ωB97M-V/SMD//B3LYP-D4 with 12 explicit outer waters predicts that the complexation equilibrium [Sr(H2O)9]²⁺ + C6H4O2²⁻ ⇌ [Sr(C6H4O2)(H2O)6] + 3 H2O in water (ligand, in any protonation state: catecholate) (remark: this method missed its lab check; the method's mean absolute error on like measurements is 1.8 log units) has a log K for binding at 25 °C of 7.6 and a ΔG°_rxn(25 °C) of -43.4 kJ/mol.